DFT results

* 2H-aluminum nitride, Y<sub>Al</sub>–O<sub>N</sub> complex, charge 0, spin 1/2, about C1 symmetry, nucleus: Al with 3 N at 1.90 to 1.92 Å and 1 O at 2.01 Å, with the most spin: DFT-HSE06 (remark: this charge is never the stable one) quadrupole coupling constant C<sub>Q</sub>(²⁷Al) 9.71 MHz, nuclear quadrupole coupling asymmetry η 0.39, spin density integrated over the atom's Voronoi cell 0.252 electrons, N<sub>s</sub>↑ − N<sub>s</sub>↓ in the atom's PAW sphere 0.024 electrons, l = 1 component of the spin population in the atom's PAW sphere 0.044 electrons, N<sub>d</sub>↑ − N<sub>d</sub>↓ in the atom's PAW sphere 0.017 electrons